First-principles data

O6Pb2TiZr (space group P4/mmm, no. 123) was studied in DFT-LDA, where its formation energy equals -2.71 eV atom⁻¹.

O6VY3 (space group Cmc21, no. 36) was studied in PBE+U, where its formation energy equals -3.60 eV atom⁻¹.

Fe3CoMn3 (space group Cm) was studied in PET-OMat-S (machine-learned potential), where its formation energy equals 0.02 eV atom⁻¹.

Within DFT-LDA, HfPtSe4 (space group C2/m, no. 12) (remark: doubtful: it includes the strain energy of another functional's geometry) is found to have a formation energy of -0.75 eV atom⁻¹.

InPSr (space group P-6m2, no. 187) was studied in PET-OMat-S (machine-learned potential), where its formation energy equals -0.47 eV atom⁻¹.

Within AM05, Nb2O5 (space group Pmmn, no. 59) (remark: doubtful: it includes the strain energy of another functional's geometry) is found to have a formation energy of -2.68 eV atom⁻¹. As measured, Nb2O5 (Ta2O5 type) has a formation enthalpy of -1904 kJ/mol (298 K).

NbO10TaV2 (space group Pm, no. 6) was studied in GGA-PBEsol, where its formation energy equals -2.53 eV atom⁻¹.

CHfTi (space group R3m, no. 160) was studied in MACE-MPA-0 (machine-learned potential), where its formation energy equals -0.66 eV atom⁻¹.

Within DFT-LDA, alpha-FeO4P (space group P3121, no. 152) (remark: not the ground state; doubtful: it includes the strain energy of another functional's geometry) is found to have a formation energy of -2.02 eV atom⁻¹. In the lab, FeO4P (P3121) shows a formation enthalpy of -1267 kJ/mol (α, 298 K).

CdO2Sn (space group Aem2, no. 39) was studied in DFT-LDA (remark: doubtful: it includes the strain energy of another functional's geometry), where its formation energy equals -1.12 eV atom⁻¹.

B3Co7Ho2 (space group P6/mmm, no. 191) was studied in GGA-PBE, where its formation energy equals -0.41 eV atom⁻¹.

Within DFT-LDA, B2NP (space group P-6m2, no. 187) (remark: doubtful: it includes the strain energy of another functional's geometry) is found to have a formation energy of 0.07 eV atom⁻¹.

C2SiTa (space group P3m1, no. 156) was studied in r²SCAN, where its formation energy equals -0.15 eV atom⁻¹.

VTiCN (space group Cm) was studied in optB86b-vdW (remark: doubtful: it includes the strain energy of another functional's geometry), where its formation energy equals -1.20 eV atom⁻¹.

Within DFT-LDA, AlB7N4P4 (space group Pmm2, no. 25) (remark: doubtful: it includes the strain energy of another functional's geometry) is found to have a formation energy of -0.53 eV atom⁻¹.

AlGaMgO4 (space group R3m, no. 160) was studied in GGA-PBEsol (remark: doubtful: it includes the strain energy of another functional's geometry), where its formation energy equals -2.44 eV atom⁻¹.

TiTaC2 (space group Pmm2) was studied in GGA-PBE, where its formation energy equals -0.20 eV atom⁻¹.

Within SevenNet-0 (machine-learned potential), O5Ta2 (space group Pbam, no. 55) is found to have a formation energy of -2.82 eV atom⁻¹. Measurements on O5Ta2 (phase not stated) find a formation enthalpy of -2090 kJ/mol (298 K).

N2TaV (space group Pmm2, no. 25) was studied in r²SCAN, where its formation energy equals -1.29 eV atom⁻¹.

Within PET-MAD-S 1.6+D3(BJ) (machine-learned potential), Ga2InN3 (space group P3m1, no. 156) is found to have a formation energy of -0.47 eV atom⁻¹.

Within GGA-PBEsol, Ge2Sb2Se2Te3 (space group Cm, no. 8) is found to have a formation energy of -0.11 eV atom⁻¹.

InBN2 (space group P-6m2) was studied in vdW-DF-cx, where its formation energy equals 0.98 eV atom⁻¹.

Within r²SCAN, C3Nb2Ti (space group P-3m1, no. 164) (remark: doubtful: it includes the strain energy of another functional's geometry) is found to have a formation energy of -0.83 eV atom⁻¹.

C2HfZr (space group Fd-3m, no. 227) was studied in LAK (remark: doubtful: it includes the strain energy of another functional's geometry), where its formation energy equals -1.00 eV atom⁻¹.

cubic Br6K2Pt was studied in GGA-PBE, where its formation energy equals -1.10 eV atom⁻¹. In experiments on Br6K2Pt (Fm-3m), the formation enthalpy is -1040 kJ/mol, or -1.198 eV/atom (single crystal, 298 K).

defect chalcopyrite Ga2S4Zn was studied in PBEsol+D3(BJ), where its formation energy equals -0.84 eV atom⁻¹.

Within GGA-PBE, GaIn3N3Sb (space group Pmm2, no. 25) (remark: doubtful: it includes the strain energy of another functional's geometry) is found to have a formation energy of 0.20 eV atom⁻¹.

C4Co3Er (space group P63/m, no. 176) was studied in GGA-PBE, where its formation energy equals 0.43 eV atom⁻¹.

CGaSc3 (space group Pm-3m, no. 221) was studied in r²SCAN, where its formation energy equals -0.82 eV atom⁻¹.

Within r²SCAN, AlInSe3 (space group R-3, no. 148) is found to have a formation energy of -0.78 eV atom⁻¹.

Within GGA-PBE, Bi6Fe2Sm5 (space group Pbam, no. 55) is found to have a formation energy of -0.47 eV atom⁻¹.

Within GGA-PBEsol, NbO6TaZr (space group P3m1, no. 156) (remark: doubtful: it includes the strain energy of another functional's geometry) is found to have a formation energy of -2.97 eV atom⁻¹.